Task: estimate the transition-state theory on rev-vdW-DF2//r2SCAN+rVV10 result for Mo(CO)6 adsorbed on a full inhibitor layer of octylphosphonic acid (bound by OctPO3H2 → PC8H18O3* + ½ H2; 5.0 per nm²), less one molecule per cell, on bare TiN(100) (1.78 nm² cell, gas at 10 Pa) (remark: not checked against measurements; with estimated vibrations).
Answer: lg θ_eq for molecular adsorption at 250 °C, with no reactions considered -9.1

Q: What does rev-vdW-DF2//r2SCAN+rVV10 give for an inhibitor layer of (dimethylamino)dimethyl(octyl)silane (bound by SiMe2(nOct)(NMe2) + H* → SiC10H23* + C2H7N) on a-HfO2 with a surface OH coverage of 6.7 per nm² (1.19 nm² cell) (remark: r2SCAN+rVV10 missed its lab check on layers' densities and losses; one patch of a glass that a learned potential made; sensitive to the site; this layer may not form)?
A: The reaction energy per added molecule from 0 to 0.8 per nm² is -1.55 eV.

Q: What does rev-vdW-DF2//r2SCAN+rVV10 give for the reaction O-H* + MoO2(acac)2 → O-MoO2(acac)* + Hacac (MoO2(acac)2 = bis(acetylacetonato)dioxomolybdenum) at a full inhibitor layer of aniline (bound by aniline + OH* → C6H6N* + H2O; 4.5 per nm²), less one molecule per cell, on a-Al2O3 with a surface OH coverage of 7.2 per nm² (1.11 nm² cell) (remark: not checked against measurements; one patch of a glass that a learned potential made; the slab has a lower form)?
A: The reaction energy from the separated reactants to the adsorbed products is -0.10 eV and the ΔE, separated reactants → separated products is 0.36 eV.

Task: estimate the rev-vdW-DF2//r2SCAN+rVV10 result for the reaction Hf(MeCp)2Me2 → Hf(MeCp)2Me* + Me* (Hf(MeCp)2Me2 = dimethylbis(methylcyclopentadienyl)hafnium) at a full inhibitor layer of aniline (bound by aniline → C6H6N* + ½ H2; 5.4 per nm²) on pristine Cu(111) (1.48 nm² cell) (remark: not checked against measurements; a higher saddle may lie on the way; a surface atom is drawn up, over an unknown barrier; from a constrained structure, not a true saddle).
Answer: ΔE_TS (vs. separated reactants) 2.42 eV, ΔE‡ (from the adsorbed state) 2.88 eV and change in transition-state energy due to the inhibitor (inhibited − uninhibited, most favorable site on each) 2.44 eV

Task: estimate the transition-state theory on r2SCAN+rVV10 result for the reaction Zr(NMe2)4 → Zr(NMe2)3* + NMe2* (Zr(NMe2)4 = tetrakis(dimethylamido)zirconium) at a full inhibitor layer of butanethiol (bound by BuSH → C4H9S* + ½ H2; 6.1 per nm²) on pristine W(110) (1.48 nm² cell, gas at 10 Pa) (remark: not checked against measurements; a surface atom is drawn up, over an unknown barrier; from a constrained structure, not a true saddle; the final products' energy is unknown; with estimated vibrations).
Answer: log10 of the net rate per site in s⁻¹ at 150 °C, for this reaction in the absence of competing ones -102.2, log10 of the net rate per site in s⁻¹ at 250 °C, for this reaction in the absence of competing ones -84.0 and log10 of the net rate per site in s⁻¹ at 350 °C, for this reaction in the absence of competing ones -71.5

Task: estimate the rev-vdW-DF2//r2SCAN+rVV10 result for H2 adsorbed on a full inhibitor layer of butyl(dimethylamino)dimethylsilane (bound by SiMe2(nBu)(NMe2) + H* → SiC6H15* + C2H7N; 2.1 per nm²) on amorphous SiO2 with 4.1 OH per nm² (1.45 nm² cell) (remark: r2SCAN+rVV10 missed its lab check on layers' densities and losses; one patch of a glass that a learned potential made; the slab has a lower form).
Answer: energy of molecular adsorption, with negative values meaning bound -0.02 eV

Task: estimate the transition-state theory on rev-vdW-DF2//r2SCAN+rVV10 result for the reaction Al(iBu)3 → C12H26Al* + H* (by C-H scission; Al(iBu)3 = triisobutylaluminium) at a full inhibitor layer of butanethiol (bound by BuSH → C4H9S* + ½ H2; 5.7 per nm²) on pristine Ru(0001) (1.57 nm² cell, gas at 10 Pa) (remark: not checked against measurements; from a constrained structure, not a true saddle; the inhibitors move aside, over an unknown barrier; with estimated vibrations).
Answer: Arrhenius E_a of the reaction from the adsorbed state at 250 °C 3.66 eV, log k (base 10, k in s⁻¹) for the surface reaction from the adsorbed state at 250 °C -22.3 and log10 of the reaction probability per surface collision at 250 °C -36.9